DFT results

- TaSe2 (tantalum(IV) selenide), Sb atom occupying a Ta lattice site (Sb_Ta) in a sheet, 14.3% Sb: revPBE mean density of states in a window of roughly ±0.4 eV centred on EF 0.434 states/eV per atom
- CoCu (P4/mmm): WC mean density of states in a window of roughly ±0.4 eV centred on EF 1.040 states/eV per atom, spin polarization near the Fermi level -68.23 %, highest spin magnetic moment among all atomic sites 1.621 Bohr magnetons
- Ti2C (dititanium carbide) (C2/m): revPBE mean density of states in a window of roughly ±0.4 eV centred on EF 0.642 states/eV per atom
- ZrTiGe2Si2 (F222): revTPSS mean density of states in a window of roughly ±0.4 eV centred on EF 0.353 states/eV per atom
- IrAl (P3m1), Cd atom occupying an Al lattice site (Cd_Al) (site 2 of 4), under -3% of biaxial strain in the (0001) plane, 1 in 16: TPSS mean density of states in a window of roughly ±0.4 eV centred on EF 0.546 states/eV per atom
- Ti2Pt3Se10 (P-3m1): DFT (LDA) mean density of states in a window of roughly ±0.4 eV centred on EF 0.313 states/eV per atom
- MoSiAs (P4/nmm), Sb atom occupying a Si lattice site (Sb_Si), 1 in 8: PW91 mean density of states in a window of roughly ±0.4 eV centred on EF 0.548 states/eV per atom
- SrCu2Sb2 (Cmme): DFT-PBEsol mean density of states in a window of roughly ±0.4 eV centred on EF 0.281 states/eV per atom
- fluorite-type PtAl2 (Fm-3m): DFT (LDA) mean density of states in a window of roughly ±0.4 eV centred on EF 0.396 states/eV per atom
- HfTaNb2N4 (P3m1), C atom occupying a N lattice site (C_N) (next to 3 Hf and 3 Nb), 1 in 16: DFT-PBE mean density of states in a window of roughly ±0.4 eV centred on EF 0.237 states/eV per atom
- CaZn2Si2 (Imm2), neutral Si monovacancy (V_Si) (4-fold site), 25-atom cell: optB88-vdW mean density of states in a window of roughly ±0.4 eV centred on EF 0.288 states/eV per atom
- LiAg2Ga (Fm-3m): DFT-PBE mean density of states in a window of roughly ±0.4 eV centred on EF 0.269 states/eV per atom
- Hf2MoSiC4 (P3m1), Ti substituting for Hf (site 1 of 2), 1 in 8: DFT-PBEsol mean density of states in a window of roughly ±0.4 eV centred on EF 0.473 states/eV per atom
- Si2GeSn (R3m): DFT-PBEsol mean density of states in a window of roughly ±0.4 eV centred on EF 0.101 states/eV per atom
- MnFeNi (P3m1), Cr atom occupying a Fe lattice site (Cr_Fe), 25% Cr: DFT (r2SCAN) mean density of states in a window of roughly ±0.4 eV centred on EF 1.198 states/eV per atom
- PtTe2 (platinum ditelluride) (P-3m1), neutral Te-on-Pt antisite (Te_Pt), 27-atom cell: r²SCAN+rVV10 mean density of states in a window of roughly ±0.4 eV centred on EF 0.400 states/eV per atom